Simulation summary

At the r²SCAN+D3(BJ) level, the neutral Sb vacancy (site 3 of 5) in rhombohedral Sb<sub>10</sub>Se<sub>3</sub> (space group R-3m) (52-atom host supercell, Sb-rich regime) shows a formation energy E<sub>f</sub> of 1.97 eV.

At the r2SCAN level, the neutral Mo vacancy in cubic Ta<sub>3</sub>Mo (space group Fm-3m) (periodic cell with 32 atoms) shows a DOS within ~0.4 eV of E<sub>F</sub> of 1.053 states/eV per atom.

According to HISS+SOC, skutterudite iridium triphosphide (space group Im-3) has a theoretical largest gap near E<sub>F</sub> of 1.018 eV and a theoretical energy separation between the highest filled and lowest empty states of 1.018 eV.

According to r2SCAN, GaAl3As3Sb (space group P3m1) has a cell volume per atom of 24.4 Å³ per atom.

According to r2SCAN, Sn substituting for Cr in AlB2-type chromium diboride (space group P6/mmm) (doped with 12.5% tin) has a DOS within ~0.4 eV of E<sub>F</sub> of 0.319 states/eV per atom, a spin polarization near the Fermi level of 44.32 %, a total spin magnetic moment of the cell of 14.95 μ_B and a maximum atom-resolved spin moment of 2.365 μ_B.

At the PBEsol level, monoclinic Zn<sub>3</sub>CdSi<sub>4</sub>As<sub>8</sub> (space group C2) shows an E<sub>f</sub> of -0.14 eV/atom.

At the r2SCAN level, tetragonal BaTeSe<sub>2</sub> (space group P4mm) shows a lattice parameter along the a axis of 5.417 Å, a c of 4.340 Å, a theoretical density of 5.514 g/cm³, a mean nearest-neighbor separation of 2.957 Å and a mean interatomic distance between selenium and its 2 nearest neighbouring atoms of 2.789 Å.

According to SevenNet-l3i5 (machine-learned potential), monoclinic HfZr<sub>5</sub>C<sub>4</sub>N<sub>2</sub> (space group C2/m) has a transverse elastic wave velocity in the polycrystal of 4.177 km s⁻¹ and an elastic Debye temperature θ<sub>D</sub> of 590.5 K.

At the r2SCAN level, Co substituting for Fe in Heusler MnFe<sub>2</sub>Si (1 out of 16) (remark: doubtful) shows a DOS within ~0.4 eV of E<sub>F</sub> of 0.660 states/eV per atom, a spin polarization near the Fermi level of 86.50 %, a total spin magnetic moment of the cell of 25 μ_B and a maximum atom-resolved spin moment of 2.880 μ_B.

According to r2SCAN, Hf substituting for Sc in ScAgGa (space group P63/mmc) (1 in 12) has a lattice parameter along the a axis of 4.466 Å, a c of 6.379 Å, an average nearest-neighbor distance at the 14-coordinate dopant site of 3.031 Å and a volume change per atom of -0.330 %.

At the optB86b-vdW level, the neutral Ca vacancy in hexagonal Ca<sub>3</sub>ZnAl<sub>3</sub>Ge<sub>2</sub> (space group P-62m) (periodic cell with 27 atoms) shows a DOS within ~0.4 eV of E<sub>F</sub> of 0.280 states/eV per atom.

At the HSE06 level, Ge substituting for Ga in Y2IrGa3 (space group P63/mmc) (1 in 18) shows a DOS within ~0.4 eV of E<sub>F</sub> of 0.405 states/eV per atom.

According to BEEF-vdW, tetragonal Ir<sub>4</sub>Ru (space group I4/m) has a DOS within ~0.4 eV of E<sub>F</sub> of 0.949 states/eV per atom.

At the PET-OMAD-S+D3(BJ) (machine-learned potential) level, a neutral native B interstitial in trigonal InB<sub>3</sub>N<sub>4</sub> (space group P3m1) (32-atom host supercell, chemical potentials taken from the elemental phases) shows a formation energy E<sub>f</sub> of -1.81 eV.

At the r2SCAN level, hexagonal Mg<sub>3</sub>Y<sub>2</sub>Cu(10-10) surface (space group P6<sub>3</sub>/mmc) (10.2 Å slab) shows a surface energy σ of 0.96 J/m².

According to GW (G0W0 from r²SCAN), Ca substituting for La (19-fold site) in monoclinic La<sub>2</sub>Ti<sub>2</sub>SiO<sub>9</sub> (space group C2/m) (1 out of 4) (remark: doubtful) has a theoretical largest gap near E<sub>F</sub> of 2.319 eV.

According to HSE06, trigonal LaAuAsH(11-20) surface (space group P3m1) (8.7 Å slab) has a theoretical minimum direct energy gap of 1.155 eV.

At the N12 level, Br substituting for Se in CuIn2S2Se2 (space group C2) (1 in 10) shows a DOS within ~0.4 eV of E<sub>F</sub> of 0.612 states/eV per atom.

According to SevenNet-l3i5 (machine-learned potential), tetragonal CsRu<sub>2</sub>As<sub>2</sub> (space group I4/mmm) has a cell volume per atom of 25.0 Å³ per atom.

According to SOGGA11, the neutral Ir vacancy (site 1 of 4) in tetragonal ScTi<sub>2</sub>Ir<sub>9</sub> (space group P4/mmm) (periodic cell with 48 atoms) has a DOS within ~0.4 eV of E<sub>F</sub> of 0.852 states/eV per atom.

According to MS-PBEl, LaRhCuZn (space group R3m) has a DOS within ~0.2 eV of E<sub>F</sub> of 0.491 states/eV per atom and a mean Fermi velocity ⟨v<sub>F</sub>⟩ of 4.263 10⁵ m/s.

At the r2SCAN level, orthorhombic Cu<sub>2</sub>SnTe<sub>3</sub>(010) surface (space group Imm2) (6.4 Å slab) (remark: doubtful: the gap is so narrow that the bands may be crossed or inverted) shows a theoretical E<sub>gap</sub> of 0.05 eV.

According to GAM, Co substituting for Fe in tetragonal Y<sub>2</sub>FeZnC (space group P4/mmm) (1 out of 6) has a DOS within ~0.4 eV of E<sub>F</sub> of 0.518 states/eV per atom.

According to HSE06+D3, a sheet of WMoS2Se2 (space group P2/m) (3 layers) (remark: doubtful) has a valence band maximum below the vacuum level of 5.82 eV.